(101)-oriented alpha-cristobalite SiO2 with a silanol number of 4.9 OH/nm2 (all single silanols), reaction Si-O-H* + GaMe3 → Si-O-GaMe2* + CH4 (next cycle's ligand exchange; following O-H* + SiCl4 → O-SiCl3* + HCl and then O-SiCl3* + H2O → O-SiCl2(OH)* + HCl and then O-SiCl2(OH)* + H2O → O-SiCl(OH)2* + HCl and then O-SiCl(OH)2* + H2O → O-Si(OH)3* + HCl; the grafted Si is bonded to one O of the surface), cell area 1.63 nm² | r2SCAN+rVV10 | Ga–O interatomic distance for the new bond in the product structure: 1.84 Å